Calculations on interstitial Si in amorphous Ta2N (inserted into the largest voids, then relaxed, average over sites) with PBEsol on r2SCAN geometries (remark: the same calculation in r2SCAN missed its lab check; a learned potential made the glass; the glass settled further at some sites; an estimate, as the glass settled further at some sites; single hops understate the barrier to diffusion) yield an E_sol at the saddle point of the easiest hop, referenced to bulk Si of 1.56 eV.

Calculations on interstitial Ta in amorphous W50Si20N30 (inserted into the largest voids, then relaxed, average over sites) with RPBE on r2SCAN geometries (remark: the same calculation in r2SCAN missed its lab check; a learned potential made the glass; other atoms move most in some hops; an estimate, as the glass settled further at some sites; a lower path may be missing; some hops don't start from their lowest state; single hops understate the barrier to diffusion) yield an E_sol at the saddle point of the easiest hop, referenced to bulk Ta of 1.62 eV.

With PBEsol on r2SCAN geometries, we obtain for interstitial Zn in amorphous W39Si23N38 (inserted into the largest voids, then relaxed, average over sites) (remark: the same calculation in r2SCAN missed its lab check; a learned potential made the glass; an estimate, as the glass settled further at some sites; the glass settled further at some sites; single hops understate the barrier to diffusion) an E_sol at the saddle point of the easiest hop, referenced to bulk Zn of 1.43 eV.

Calculations on an extra Zr atom in amorphous TiN (relaxed from the largest voids, mean over sites) with RPBE on r2SCAN geometries (remark: the same calculation in r2SCAN missed its lab check; a learned potential made the glass; an estimate, as the glass settled further at some sites; single hops understate the barrier to diffusion) yield an E_sol at the saddle point of the easiest hop, referenced to bulk Zr of 0.74 eV.

Calculations on interstitial Sn in amorphous WN (inserted into the largest voids, then relaxed, average over sites) with DFT-r2SCAN (remark: this method missed its lab check; a learned potential made the glass; other atoms move most in some hops; an estimate, as the glass settled further at some sites; the glass settled further at some sites; single hops understate the barrier to diffusion) yield an E_sol at the saddle point of the easiest hop, referenced to bulk Sn of 3.74 eV.

Calculations on an extra Nb atom in amorphous TaN (relaxed from the largest voids, mean over sites) with DFT-r2SCAN (remark: this method missed its lab check; a learned potential made the glass; other atoms move most in some hops; an estimate, as the glass settled further at some sites; single hops understate the barrier to diffusion) yield an E_sol at the saddle point of the easiest hop, referenced to bulk Nb of 2.61 eV.

Calculations on an extra La atom in amorphous NbN (relaxed from the largest voids, mean over sites) with RPBE on r2SCAN geometries (remark: the same calculation in r2SCAN missed its lab check; a learned potential made the glass; other atoms move most in some hops; an estimate, as the glass settled further at some sites; single hops understate the barrier to diffusion) yield an E_sol at the saddle point of the easiest hop, referenced to bulk La of 1.83 eV.

With PBEsol on r2SCAN geometries, we obtain for interstitial K in amorphous Ta2N (inserted into the largest voids, then relaxed, average over sites) (remark: the same calculation in r2SCAN missed its lab check; a learned potential made the glass; an estimate, as the glass settled further at some sites; single hops understate the barrier to diffusion) an E_sol at the saddle point of the easiest hop, referenced to bulk K of 6.20 eV.

With PBEsol on r2SCAN geometries, we obtain for an extra Pd atom in amorphous Ni55W45 (relaxed from the largest voids, mean over sites) (remark: not checked against measurements; a learned potential made the glass; other atoms move most in some hops) an E_sol at the saddle point of the easiest hop, referenced to bulk Pd of 2.33 eV.

With PBEsol on r2SCAN geometries, we obtain for an extra Pd atom in amorphous TiB2 (relaxed from the largest voids, mean over sites) (remark: the same calculation in r2SCAN missed its lab check; a learned potential made the glass; the glass settled further at some sites; an estimate, as the glass settled further at some sites; single hops understate the barrier to diffusion) an E_sol at the saddle point of the easiest hop, referenced to bulk Pd of 1.32 eV.

Calculations on an extra Hf atom in amorphous Pd80Si20 (relaxed from the largest voids, mean over sites) with RPBE on r2SCAN geometries (remark: not checked against measurements; a learned potential made the glass; other atoms move most in some hops) yield an E_sol at the saddle point of the easiest hop, referenced to bulk Hf of -0.63 eV.

With PBEsol on r2SCAN geometries, we obtain for interstitial Ge in amorphous Ir45Ta55 (inserted into the largest voids, then relaxed, average over sites) (remark: not checked against measurements; a learned potential made the glass; some hops end in hardly any well) an E_sol at the saddle point of the easiest hop, referenced to bulk Ge of 0.74 eV.

With RPBE on r2SCAN geometries, we obtain for interstitial Ni in amorphous Ni55W45 (inserted into the largest voids, then relaxed, average over sites) (remark: not checked against measurements; a learned potential made the glass; a lower path may be missing) an E_sol at the saddle point of the easiest hop, referenced to bulk Ni of 1.71 eV.